First-principles data

When Ca2Pd2TeSeO12 (space group C2, #5) is calculated with DFT-PBEsol, the electron band mass is 2.66 m₀.
When an ultrathin sheet of germanium(II) iodide (space group P63mc, #186) (N = 4 layers) is calculated with rev-vdW-DF2, the electron band mass is 0.24 m₀.